Simulation summary

Calculations on YSc₃S₆ in R3̄, rhombohedral with r²SCAN yield an electronic permittivity by r2SCAN of 6.67.
Calculations on Cs₂In₂(Te₄O₁₀)(TeO₃)₂ in P1̄, triclinic with DD-r2SCANH with spin-orbit coupling yield a calculated band gap of 5.59 eV.
Calculations on Ga₄Al₂O₉ in C2/m, monoclinic (temperature: 300) with Boltzmann equation in PET-MAD, on a structure that the potential relaxed and DFT didn't yield a mean lattice thermal conductivity at 300 K by the Boltzmann equation in a learned potential of 14.48 W/(m K), a mean lattice thermal conductivity with one isotope of each element at 300 K by the Boltzmann equation in a learned potential of 14.63 W/(m K), a mean width of the phonons, as a share of their frequency, at 300 K by the Boltzmann equation in a learned potential of 1.08 %, a share of the lattice thermal conductivity that is tunnelling between modes at 300 K by the Boltzmann equation in a learned potential of 3.55 %, a share of the heat-carrying phonons' scattering that is by four-phonon collisions at 300 K by the Boltzmann equation in a learned potential of 3.9 % and a free path beyond which half of the heat is carried at 300 K by the Boltzmann equation in a learned potential of 81.4 nm.
Calculations on Zr3Al in Pm-3m with r²SCAN yield a phonon-limited resistivity at 300 K along the best direction in r2SCAN, with any correction for spin-orbit coupling of 36.51 μΩ cm.
Calculations on barium tetragermanate (BaGe₄O₉) in P6̄c2, hexagonal with r²SCAN yield a calculated band gap of 3.74 eV.
With r2SCAN+rVV10, we obtain for CeTe₂I₂ in C2/m, monoclinic (remark: the magnetic order is undecided) a magnetic moment of 0.00 μB per atom.
With phonons alone in r2SCAN, at 300 K, we obtain for ErCu₂Ga₂ in P4/nmm, tetragonal a mean free path of electrons at 300 K in r2SCAN, with any correction for spin-orbit coupling of 6.9 nm and a phonon-limited resistivity at 300 K of 15.14 μΩ cm.
Calculations on LaHBr₂ in P6₃/mmc, hexagonal with strained cells' levels (r2SCAN, without spin-orbit coupling) yield an electrons' deformation potential of 1.2 eV.
With r2SCAN+rVV10, we obtain for Gd₅Ni₂Sb in I4/mcm, tetragonal a density of 8.58 g/cm³, an energy above competing phases of 17 meV/atom, a cohesive energy of 4.78 eV/atom and a states at Fermi level of 0.96 per eV per atom.
With r²SCAN, we obtain for the Rb₂Au₄Cd₅ (010) surface in Fmmm, orthorhombic a work function of 2.60 eV.
Calculations on YHfN₂ in R3̄m, rhombohedral with r²SCAN yield a bulk modulus of 223 GPa.
With r2SCAN+U with the gap of HSE06, with independent particles, we obtain for MgMnTiO₄ in P4₃22, tetragonal a film's extinction coefficient k at 365 nm of 0.37 and a film's refractive index n at 365 nm of 2.39.
Calculations on μ-Ta₆Fe₇ with r2SCAN+rVV10 yield a mean ε2 of the transitions between bands from 800 to 2500 nm of 52.6, a mean absorption of a small sphere in water from 700 to 1350 nm of 3.5 μm² per μm³ and a mean absorption of a small sphere in water from 400 to 700 nm of 11.2 μm² per μm³.
With r²SCAN, we obtain for Zr₃O in R32, rhombohedral a density of 6.69 g/cm³, an energy above competing phases of -12 meV/atom, a cohesive energy of 6.50 eV/atom and a states at Fermi level of 0.37 per eV per atom.
Calculations on the La₂InO₂ (103) surface in I4/mmm, tetragonal with r²SCAN yield an ionization energy of 2.92 eV.
Calculations on SrMg₉Al₃ in C2/m, monoclinic (gap: HSE06, wavelength: 365, period: 100, width: 30, height: 150) with PBEsol, with independent particles yield a film's refractive index n at 365 nm of 0.57 and a film's extinction coefficient k at 365 nm of 3.22.
With r²SCAN, we obtain for Tl₃MnO₆ in R3̄, rhombohedral a bulk modulus of 131 GPa.
Calculations on LiLa₃Al₂ in P3̄m1, trigonal with r²SCAN yield a ratio of the second-greatest to the greatest of the three principal plasma energies of 1, a share of sunlight that a flat surface absorbs of 42 %, a transmittance of daylight through a film 200 nm thick of 0.00 %, a plasmonic quality −ε1/ε2 at 555 nm of 0.14, a reflectance at 555 nm of 56 % and a contrast of the reflectance between polarisations at 555 nm of 4 points.
Calculations on BaZn₂Si₂O₇ in Cmcm, orthorhombic with HSE yield a calculated least direct gap of 5.43 eV.
Calculations on LiY₃Te₄ in R3̄m, rhombohedral with r2SCAN+rVV10 yield a magnetic moment of 0.00 μB per atom.
With r²SCAN, we obtain for the (221) surface of Fe3Rh in P4/mmm a work function of 4.21 eV.
With r²SCAN, we obtain for the (101) surface of Sr2Ni5Zn5 in Cmmm (no spin) a surface energy of 1.13 J/m².
With HSE, we obtain for Ba₃Te₂O₉ in R3̄c, rhombohedral a calculated least direct gap of 4.54 eV.
Calculations on NbMoS₄ in Pm, monoclinic with optB86b-vdW yield a magnetic moment of 0.00 μB per atom.
Calculations on Bi₃SbTe₆ in P2₁/m, monoclinic with r2SCAN+rVV10 (remark: without LO-TO splitting) yield a highest zone-center phonon of 164 cm⁻¹.
Calculations on antiperovskite Er₃TlC with GGA-PBEsol yield a formation energy of -0.55 eV per atom.
Calculations on Bi₂HgO₄ in C2/m, monoclinic with r2SCAN with the gap of HSE06, with independent particles yield a film's extinction coefficient k at 365 nm of 0.02 and a film's refractive index n at 365 nm of 2.82.
Calculations on Na₂PdS₂ in Cmc2₁, orthorhombic with HSE06+D3 yield a calculated band gap of 2.08 eV.
Calculations on Ca₃SbBO₃ in P6₃/mmc, hexagonal with r2SCAN with independent particles and HSE06's gap, where absorption reaches 1 per μm (remark: by direct transitions alone, 0.33 eV above the indirect gap) yield a photon energy at which absorption reaches 1 per μm of 3.22 eV.
With Boltzmann equation in r2SCAN, with P's mass set to 200, we obtain for Cu₃PSe₂S₂ in C2, monoclinic (temperature: 300, mass of: P, mass: 200.0) a mean lattice thermal conductivity at 300 K by the Boltzmann equation in r2SCAN, with one element's mass changed of 4.17 W/(m K), a lattice thermal conductivity in its best direction at 300 K by the Boltzmann equation in r2SCAN, with one element's mass changed of 4.60 W/(m K), a lattice thermal conductivity in its worst direction at 300 K by the Boltzmann equation in r2SCAN, with one element's mass changed of 3.86 W/(m K), a ratio of the best direction's lattice thermal conductivity to the worst's at 300 K by the Boltzmann equation in r2SCAN, with one element's mass changed of 1.19, a mean lattice thermal conductivity with one isotope of each element at 300 K by the Boltzmann equation in r2SCAN, with one element's mass changed of 4.18 W/(m K) and a mean width of the phonons, as a share of their frequency, at 300 K by the Boltzmann equation in r2SCAN, with one element's mass changed of 4.24 %.
Calculations on Ba₃Sn₂O₇ in I4/mmm, tetragonal with r2SCAN+rVV10 yield a density of 6.89 g/cm³, an energy above competing phases of -1 meV/atom and a cohesive energy of 5.44 eV/atom.
With r²SCAN, we obtain for the (114) surface of ScPt5Al2 in I4/mmm a surface energy of 1.67 J/m².